DFT results

crystal & symmetry & method & remark & energy of mixing from Ga2S2Se and Al2S2Se in the I41md structure [meV/atom] \\
\hline
AlGaS$_2$Se & Cc & DFT-HSE06 & doubtful: it includes the strain energy of another functional's geometry & 1.510 \\